Simulation summary

According to HSE06, a carbon–carbon defect pair (CB–CB) in h-BN (P6₃/mmc) (at the measured lattice, charge +1, spin 1/2, about C2v symmetry, nucleus: C with 3 N at 1.39 Å, part of the defect and with the most spin, mean of 2 alike) has a ¹³C Fermi contact term a of 49.1 MHz, a b(¹³C) (where A∥ = a + 2b) of 40.2 MHz, a spin density integrated over the atom's Voronoi cell of 0.325 electrons, a l = 0 projected spin population in the atom's PAW sphere of 0.014 electrons and a p-projected spin magnetization within the atom's PAW sphere of 0.208 electrons.
At the r²SCAN level, a silicon–vacancy defect pair (SiLa–VO) in hexagonal La₂O₃ (charge +2, at a 6-fold site of O, C1 but nearly Cs symmetry, atom: the defect's Si, with 4 O as neighbours) shows a largest principal self-force constant with all other atoms frozen of 42.4 eV/Å², an on-site IFC (intermediate axis, other atoms fixed) of 41.8 eV/Å² and a smallest eigenvalue of the on-site force-constant matrix with all other atoms held fixed of 33.8 eV/Å².
At the optB88-vdW//rev-vdW-DF2 level, the reaction Ti(N(CH3)2)3(Cp)* + H* → Ti(N(CH3)2)2(Cp)* + HN(CH3)2* on Si/Ti-terminated C54-TiSi2(131) (axes a < b < c) (remark: the same calculation in rev-vdW-DF2 missed its lab check; an adsorbate's ring lies on the surface, and has nearly left its metal; only an estimate, as no saddle converged) shows an Ea relative to separately adsorbed reactants of 1.12 eV.
According to PBEsol on r2SCAN geometries, lanthanum diffusing by the vacancy mechanism in Ni₂Si (Pnma) (substitutional on the Ni site, paired with a Ni vacancy, b < a < c setting) (remark: the same calculation in r2SCAN missed its lab check; the whole cell distorts, so it may depend on the cell's size) has a diffusion activation energy at constant vacancy concentration of 0.85 eV.
According to r²SCAN, a freestanding 3.03 nm thick membrane with (0001) surface orientation, made of TaN (P6̄m2) (21 atomic layers, Ta-terminated on both sides, T = 300 K, transport along [11̄00]) (remark: not checked against measurements; magnetic here, unlike the bulk, perhaps spuriously; functionals differ widely on its moments; another spin state competes) has a ballistic conductance per unit width of 7.03 G₀/nm, a ballistic conductance per unit cross-sectional area of 0.180 ×10¹⁵ S/m², a bulk-normalized ballistic conductance per area of 5.02, an electrical conductivity normalized to the bulk value for the same constant relaxation time of 5.22 and a percentage of ballistic conductance carried by majority-spin electrons of 21 %.
According to CCSD(T)//ωB97X-D3(BJ), the gas-phase dissociative ionization e⁻ + AlMe3(py) → AlMe2(py)⁺ + CH3 + 2 e⁻ (py: pyridine) (remark: not checked against measurements) has a thermochemical threshold Eth(0 K) of 8.09 eV.
At the PBE0-D3(BJ)/SMD//B3LYP-D4 level, aqueous Si-N acid hydrolysis of Si(NH₂)₃-NH₂ (SiN cluster model) with H₃O⁺ (4 added explicit waters, c(etchant) = 1 mol/L, along the associative path) (remark: this method missed its lab check; in ωB97M-V/SMD it lies below a neighboring minimum, so is no barrier from that side) shows a relative Gibbs energy of TS2 (hydrogen transfer, 25 °C, separated reactants as zero) of -31.0 kJ/mol and a Gibbs energy ΔG of transition state 3 (involving 2 hydrogen transfers) at 25 °C referenced to the reactants at infinite separation of -27.8 kJ/mol.
According to PBEsol (partly with r2SCAN force constants) + T-matrix and Boltzmann transport, Fe on Si's site in 3C-SiC (F-43m) (charge +2, 2 unpaired electrons, no free-carrier scattering) (remark: the same calculation in r2SCAN missed its lab check on dopants that give free carriers; the defect's scattering is probably a little low; leaves out scattering by the defect's spin or reorientation; may not be converged in the phonon mesh; from a small supercell, whose images affect the defect strongly) has a lattice thermal conductivity (LTC) with 1 × 10^17 defects/cm^3 at T = 300 K of 482 W/m-K, a lattice thermal conductivity (LTC) with 1 × 10^18 defects/cm^3 at T = 300 K of 473 W/m-K, a lattice thermal conductivity (LTC) with 1 × 10^19 defects/cm^3 at T = 300 K of 412 W/m-K, a 300 K lattice thermal conductivity at a defect density of 1E20 cm-3 of 244 W/m-K and a lattice thermal conductivity at 300 K for a defect concentration of 1 × 10²¹ cm⁻³ of 108 W/m-K.
At the HSE06 level, a fluorine–zirconium defect pair (FO–ZrY) in bixbyite Y₂O₃ (most stable configuration of each charge state) (remark: the supercell may bias an open shell's anisotropy; not checked against measurements) shows a lowest eigenvalue of the elastic dipole tensor in charge state +1, with the Fermi level at the VBM (positive for lattice expansion) of -5.1 eV, an elastic dipole tensor, middle principal component, q = +1, EF at VBM, positive if the defect expands the lattice of -1.5 eV and a largest principal value of the elastic dipole tensor in charge state +1 with the Fermi level at the VBM (positive for lattice expansion) of 0.3 eV.
At the r²SCAN level, an O atom (bonded to 1 In and 2 Ga at 1.81 to 2.08 Å) in a-InGaZnO (In:Ga:Zn = 1:4:1) (quenched structure 6, no defects) (remark: such values missed their lab check; a learned potential made the glass) shows an oxygen-17 quadrupolar coupling C_Q of 4.47 MHz and a quadrupole asymmetry parameter η of 0.51.
According to DD-PBE0 on HSE06 geometries, Sr on Hf's site next to interstitial H in HfZrO4 (Pc) (polar orthorhombic phase, Hf and Zr in alternate (001) planes, charge 0, spin 1/2, about C1 symmetry, nucleus: O with 1 O at 2.08 Å, 2 Zr at 2.21 to 2.31 Å and 2 Hf at 2.23 to 2.24 Å, 2.08 Å from the atom with the most spin) (remark: this charge is never the stable one) has an isotropic hyperfine parameter a for ¹⁷O of -69.3 MHz, an anisotropic ¹⁷O hyperfine coupling constant b (A∥ = a + 2b) of -59.2 MHz, a nuclear quadrupole coupling constant of ¹⁷O of -5.42 MHz and a spin density integrated over the atom's Voronoi cell of 0.359 electrons.
According to r2SCAN+rVV10, a bilayer of GaSe-type GaInS2 (S-In-Ga-S from the bottom) on GaSe in AbbA CaaC stacking (stacking notation starts at the bottom, capitals mark anions, common in-plane lattice imposed on the layers) (remark: not checked against measurements) has a valence band edge vs. the vacuum level above the top surface (at 0.17 of the way along Γ→K) of -5.623 eV, a layer-projected weight of the valence band maximum (VBM) on layer 1 from the bottom of 83 %, a layer-projected weight of the valence band maximum (VBM) on layer 2 from the bottom of 17 %, a conduction band minimum at Γ relative to the top vacuum level of -4.071 eV, a layer 1 character of the conduction-band minimum (bottom layer = 1) of 6 % and a layer 2 character of the conduction-band minimum (bottom layer = 1) of 94 %.
According to rev-vdW-DF2//r2SCAN+rVV10, SiH₂Cl₂ on the α-Al₂O₃(11̄02) facet, hydroxylated with 4.1 terminal and 4.1 bridging OH per nm² (coverage 0.82 per nm², reacted: split into SiH2Cl (on O) and Cl (on Al), 1 Si-Cl bond opened) (remark: not checked against measurements; other products may be lower) has a reactive chemisorption energy, gas-phase reference (negative = exothermic) of -1.55 eV.
At the DD-RSH-CAM level, vanadium on the hafnium site in 1T-HfS₂ (remark: this method missed its lab check) shows a highest stable charge q of 0.00 e.
At the BEEF-vdW on rescaled rev-vdW-DF2 geometries level, atomic S on the ferromagnetic Co(0001) surface (2.1 S atoms/nm², most stable site) (remark: the same calculation in rev-vdW-DF2 missed its lab check on pure metals) shows a ΔE_ads for H₂S(g) + * → S* + H₂(g) (negative if exothermic) of -1.82 eV.
At the RPBE//r2SCAN+rVV10 level, the reaction Sn(OiPr)* + F* + iPrOH(g) → Sn(OiPr)2* + HF(g) at a top Sn atom (originally bonded to 5 O and 1 F) on fluorinated rutile SnO₂(110) (9.3 F/nm²) (simulation cell with a 1.29 nm² cross-section parallel to the surface) (remark: not checked against measurements; a state may be metastable; sensitive to the slab's thickness) shows a reaction energy of the ligand uptake step of 2.08 eV.